Calculations on a shorted capacitor of wurtzite Al0.67Sc0.33N (0001) between Ti-ended TiN(111) electrodes (8 cation planes thick, ordered alloy with zigzag chains of the rarer cation, rock-salt TiN strained to fit the film, abrupt single-domain model, polarized from bottom to top, with one added N atom in the layer of cation plane 3 from the bottom, one per 55 Å², neutral cell, planes counted from the interface that the polarization points away from) with r2SCAN+rVV10 (remark: not checked against measurements; the electrode is strained by up to 5.6%) yield an out-of-plane polar cation-anion offset in cation plane 7 of 0.50 Å and an out-of-plane polar cation-anion offset in cation plane 8 of 0.54 Å.